Calculated properties

| Compound | Symmetry | System | Theory | Remark | Result |
|---|---|---|---|---|---|
| NiZn5O6 | P3m1, no. 156 | ε_biax = +2% in the (0001) plane, all other strains zero | DFT-PBEsol | - | net magnetic moment 0.17 μB/atom |
| Ga2AlP3 | P3m1 | - | PET-OMat-S (machine-learned potential) | - | lowest optical phonon at the zone centre (negative if imaginary) 73.33 cm⁻¹ |
| BaMn2As2 | I4/mmm, no. 139 | spin-paired calculation | AM05 | - | density of states within about 0.4 eV of the Fermi level 1.339 states/eV per atom |
| TiNbFe4 | F-43m | - | SevenNet-0 (machine-learned potential) | - | bulk modulus 137 GPa |
| Al4GeO8 | C2/m | - | DFT-PBE | doubtful: it includes the strain energy of another functional's geometry | formation energy -2.64 eV/atom |
| ordered Sb2Se0.5Te2.5 | P1, no. 1 | - | r²SCAN+D3(BJ) | doubtful: the gap is so narrow that the bands may be inverted | mean electron effective mass 0.19 m_e |
| α-MnS | Fm-3m | - | DFT (LDA) | not the ground state | net magnetic moment 1.70 μB/atom |
| ordered In0.5Ga0.5Se0.25Te0.75 | Fmm2, no. 42 | shear strain of +3.6% between the [010] and [100] directions | DFT-PBE | - | mean distance to the nearest neighbour 2.770 Å; shortest distance from Se to its first shell of neighbours 2.465 Å; longest distance from Se to its first shell of neighbours 2.465 Å |
| ScPb2SbO6 | P4/mmm | at 6 GPa | DFT-PBE | - | calculated band gap 2.27 eV |
| AuSbTe2 | R3m, no. 160 | biaxially strained by -0.5% in the (0001) plane | DFT (LDA) | - | density of states within about 0.2 eV of the Fermi level 0.558 states/eV per atom; mean Fermi velocity 8.744 10⁵ m/s |
| RuNi2Ga | Fm-3m, no. 225 | - | DFT-PBEsol | - | density of states within about 0.2 eV of the Fermi level 1.489 states/eV per atom; mean Fermi velocity 1.548 10⁵ m/s; spin polarisation near the Fermi level -44.74 %; largest spin moment on one atom 0.689 μB |
| InCrO3 | Pna21, no. 33 | ferromagnetic (001) planes stacked antiferromagnetically | TPSS | - | net magnetic moment 0.00 μB/atom |